Simulation summary

beta-oxygen (O) by HSE12 → net magnetic moment μ 1.00 μB per atom
PdAu3Ga6 [P3m1, no. 156], at a pressure of 8 GPa by PET-OMAD-S (machine-learned potential) → atomic volume 16.9 Å³ per atom
Ba4Ta2O9 [P63/m, no. 176], at a pressure of 4 GPa by r²SCAN → ΔV/V0 -4.317 %
Ti12FeCo3 [C2/m, no. 12] by EAM (force field) → atomic volume 16.0 Å³ per atom
L12 Pt3Ga by HSE06 → computed energy band gap 0.00 eV
NaNCO [Pm, no. 6] by GW (G0W0 from HSE06) → onset of the high-absorption region (α ≥ 10/μm) 9.020 eV, reflectivity R(λ = 589 nm) 4.524 %, refractive index at 589 nm 1.540, optical extinction coefficient at a wavelength of 589 nm 0.000, refractive index at 193 nm 1.704, optical extinction coefficient at a wavelength of 193 nm 0.000
VMnAl2 [P4/mmm, no. 123] by HSE06 (remark: doubtful) → K0 111 GPa
Ni3S [C2/m, no. 12] by SCAN+rVV10 → density of states within about 0.2 eV of the Fermi energy 0.922 states/eV per atom